DFT results

LDA run on Zr3S2Se3Te in Cm, No. 8, two-dimensional structure, 1L finished: electron affinity = 5.3 eV
HSE06 run on Bi2STeI2, neutral Bi vacancy (next to 3 I, 2 S and 1 Te) in a sheet, 36-atom cell (remark: doubtful) finished: electron affinity = 5.0 eV
r2SCAN run on InSn2Te3 in P-3m1, (11-20) surface, 8.8 Å film finished: electron affinity = 4.3 eV
HSE06 run on ilmenite-type ZnSnO3 in R-3, (10-11) surface, 13.1 Å film finished: electron affinity = 4.9 eV
r2SCAN+D3(BJ) run on In3GaSe3S in Pmc21, No. 26, two-dimensional structure, 1L (remark: doubtful) finished: electron affinity = 4.2 eV
HSE06 run on CaCuSb(11-20) in P63/mmc, No. 194, thickness t = 8.8 Å finished: electron affinity = 2.9 eV
LDA run on Ga3Al2NP4, (010)-cut slab, ~8 Å thick, indexed on the ordered crystal's axes, outermost P replaced by As finished: electron affinity = 4.1 eV
r2SCAN+D3(BJ)-ATM run on CaP4(010) in P21/c, No. 14, thickness t = 7.7 Å finished: electron affinity = 3.5 eV
HSE06 run on Zn2GeTe4(101) in I-42m, No. 121, thickness t = 5.3 Å finished: electron affinity = 3.7 eV
HSE06 run on Ra2Si(110) in Fm-3m, No. 225, thickness t = 11.4 Å finished: electron affinity = 2.3 eV
r2SCAN+D3(BJ) run on SrS2O6 in R3, sheet, 1 layer finished: electron affinity = 1.9 eV
LDA run on SnHgS2(100) in P-1, No. 2, thickness t = 7.5 Å (remark: doubtful: this method may have relaxed the cell to another structure than the given one) finished: electron affinity = 4.7 eV
r2SCAN run on CrSeI in Pmmn, sheet, 1 layer finished: electron affinity = 5.4 eV
r2SCAN run on FrRbMnF6(110) in F-43m, No. 216, thickness t = 9.4 Å finished: electron affinity = 4.3 eV
HSE06 run on Mo2SSe2Te, two-dimensional structure (remark: doubtful) finished: electron affinity = 3.9 eV
r2SCAN run on SrZn2As2, (100)-cut slab, with a thickness of about 8 Å, orientation given in the ordered crystal's own axes finished: electron affinity = 3.5 eV
TASK run on GaSF in P3m1, No. 156, two-dimensional structure, 1L (remark: doubtful) finished: electron affinity = 2.4 eV
HSE06 run on YAl3O6, (100)-cut slab, ~10 Å thick, indexed on the ordered crystal's axes, outermost Al replaced by In (remark: doubtful: the cells may differ in a second way, such as a distortion that only some of them made, so their differences needn't come from the stated change) finished: electron affinity = 2.6 eV
AM05 run on K2TlVSe4(001) in I-42m, No. 121, thickness t = 19.1 Å finished: electron affinity = 4.2 eV
r2SCAN run on CsGaP in Immm, (100) surface, 7.7 Å film finished: electron affinity = 2.8 eV
r2SCAN+rVV10 run on Ge2SeTe in Pmc21, No. 26, two-dimensional structure, thickness of 2 layers (remark: doubtful: the cells may differ in a second way, such as a distortion that only some of them made, so their differences needn't come from the stated change) finished: electron affinity = 3.6 eV
PBEsol run on Ti2FePtSb2(110) in I-42d, No. 122, thickness t = 6.4 Å finished: electron affinity = 4.3 eV
rVV10 run on Y2GeCl2 in R-3m, No. 166, two-dimensional structure, 1L finished: electron affinity = 4.3 eV
HSE06 run on KCuO2, (100)-cut slab, about 9 Å thick, with cesium in place of the outermost potassium finished: electron affinity = 1.9 eV
BLYP run on RbH2OF(010) in Pnma, No. 62, thickness t = 4.1 Å (remark: doubtful: the cells may differ in a second way, such as a distortion that only some of them made, so their differences needn't come from the stated change) finished: electron affinity = 1.3 eV
HSE06 run on B5P2AsSb2(100) in C2, No. 5, thickness t = 7.7 Å finished: electron affinity = 4.3 eV
SCAN+rVV10 run on CdHgS2(100) in P-4m2, No. 115, thickness t = 18.6 Å finished: electron affinity = 5.1 eV
HSE06 run on Y2Te3(001) in Fddd, No. 70, thickness t = 6.4 Å finished: electron affinity = 3.4 eV
LDA run on MgZn4S4Te(11-20) in R3m, No. 160, thickness t = 7.9 Å finished: electron affinity = 3.9 eV
LDA run on BaMgO2(010) in Pnma, No. 62, thickness t = 6.9 Å (remark: doubtful: the cells may differ in a second way, such as a distortion that only some of them made, so their differences needn't come from the stated change) finished: electron affinity = 1.9 eV
PBEsol run on In4Se3S, antimony-on-selenium substitution (site 3 of 3) in a sheet, 1 out of 12 (remark: doubtful) finished: electron affinity = 5.6 eV
PBEsol run on Y2SnTe4(001) in C2/m, No. 12, thickness t = 20.3 Å finished: electron affinity = 4.7 eV